compound & symmetry & system & functional & remark & result \\
\hline
tetragonal LiCu$_{2}$AsS$_{4}$ & I$\bar{4}$2m & at a temperature of 300 K & r²SCAN & - & lattice thermal conductivity 4.8 W/(m·K); lattice thermal conductivity κ$_{pure}$ of isotopically pure material 4.8 W/(m·K); lattice thermal conductivity at a crystallite size of 100 nm 2.4 W/(m·K); lattice thermal diffusivity α$_{L}$ 2.4 mm²/s; heat capacity at constant volume (C$_{v}$) 1.97 MJ/(m³ K); specific-heat-weighted anharmonic phonon linewidth in percent of frequency 3.7 \\
trigonal CaCd$_{2}$As$_{2}$ & P$\bar{3}$m1 & holes & r²SCAN + spin-orbit coupling & The undoped crystal's own electrons and holes change the coefficient by 10 μV/K or more up to 10¹⁸ per cm³ at 900 K, and the second set's often at heavier doping and lower temperature too. Those values hang on the gap, and on giving electrons and holes the same relaxation time. r2SCAN usually makes a gap too narrow. HSE06 gives these bands a gap of 0.87 eV & thermoelectric power (TEP) at 600 K with doping of 1e+18 per cubic centimetre 543 uV/K; thermoelectric power (TEP) at 600 K with doping of 1e+19 per cubic centimetre 352 uV/K; thermoelectric power (TEP) at 600 K with doping of 1e+20 per cubic centimetre 183 uV/K; thermoelectric power (TEP) at 600 K with doping of 1e+21 per cubic centimetre 68 uV/K \\
tetragonal ScRu$_{4}$B$_{4}$ & I4$_{1}$/acd & - & r²SCAN & - & formation energy per atom -0.50 eV per atom \\
ZnGa2S4 & P-42m & holes & r²SCAN + spin-orbit coupling & - & thermoelectric power (TEP) at 900 K with doping of 1e+18 per cubic centimetre 802 uV/K; thermoelectric power (TEP) at 900 K with doping of 1e+19 per cubic centimetre 604 uV/K; thermoelectric power (TEP) at 900 K with doping of 1e+20 per cubic centimetre 406 uV/K; thermoelectric power (TEP) at 900 K with doping of 1e+21 per cubic centimetre 216 uV/K \\
rhombohedral CaSnB$_{2}$S$_{6}$ & R$\bar{3}$ & at a temperature of 600 K & r²SCAN & - & κ$_{L}$ along a in a single 100 nm grain 1.2 W/(m·K); single-grain lattice thermal conductivity κ$_{l}$ (b axis, 100 nm grain) 1.2 W/(m·K); lattice contribution to the thermal conductivity along c within one grain of size 100 nm 0.84 W/(m·K) \\
orthorhombic KLiO & Cmce & electrons & HSE06 + spin-orbit coupling & - & thermoelectric power (TEP) at 600 K with doping of 1e+18 per cubic centimetre -486 uV/K; thermoelectric power (TEP) at 600 K with doping of 1e+19 per cubic centimetre -290 uV/K; thermoelectric power (TEP) at 600 K with doping of 1e+20 per cubic centimetre -118 uV/K \\
monoclinic Sr$_{6}$CuRu$_{2}$O$_{12}$ & C2/m & - & r²SCAN & - & r.m.s. amplitude of vibration of strontium parallel to the a axis at 298 K 0.091 Å; rms displacement of Sr along the b axis at 298 K 0.092 Å; rms thermal displacement of Sr atoms parallel to c at 298 K 0.072 Å; r.m.s. amplitude of vibration of copper parallel to the a axis at 298 K 0.067 Å; rms displacement of Cu along the b axis at 298 K 0.070 Å; rms thermal displacement of Cu atoms parallel to c at 298 K 0.068 Å \\
rhombohedral In$_{6}$AsO$_{12}$ & R$\bar{3}$ & - & r²SCAN & may be too low, without LO-TO splitting & maximum phonon frequency 670 cm^-1 \\
LiInSiO$_{4}$ olivine & - & - & r²SCAN & - & wavenumber of the most intense infrared band 800 cm^-1; intensity of the strongest IR band 819 km/mol; ΣI_IR 4575 km/mol; highest polar LO phonon frequency 1070 cm^-1 \\
monoclinic La$_{11}$Y$_{5}$O$_{24}$ & C2 & - & r²SCAN & - & elastic stiffness constant C$_{11}$ 189 GPa; elastic stiffness constant C$_{12}$ 96.3 GPa; elastic stiffness constant C$_{13}$ 85.8 GPa; elastic stiffness constant C$_{22}$ 175 GPa; elastic stiffness constant C$_{23}$ 99.4 GPa; elastic stiffness constant C$_{33}$ 193 GPa \\
BaSr3Sb2O & I4mm & holes & r²SCAN + spin-orbit coupling & The undoped crystal's own electrons and holes change the coefficient by 10 μV/K or more up to 10¹⁸ per cm³ at 900 K, and the second set's often at heavier doping and lower temperature too. Those values hang on the gap, and on giving electrons and holes the same relaxation time. r2SCAN usually makes a gap too narrow. HSE06 gives these bands a gap of 1.13 eV & thermoelectric power (TEP) at 900 K with doping of 1e+18 per cubic centimetre 539 uV/K; thermoelectric power (TEP) at 900 K with doping of 1e+19 per cubic centimetre 373 uV/K; thermoelectric power (TEP) at 900 K with doping of 1e+20 per cubic centimetre 190 uV/K; thermoelectric power (TEP) at 900 K with doping of 1e+21 per cubic centimetre 75 uV/K \\
AgCrP2S6 & P2/c & - & r²SCAN+rVV10 and PBEsol+U & - & wavenumber of the most intense infrared band 641 cm^-1; intensity of the strongest IR band 819 km/mol; ΣI_IR 2644 km/mol; highest polar LO phonon frequency 658 cm^-1 \\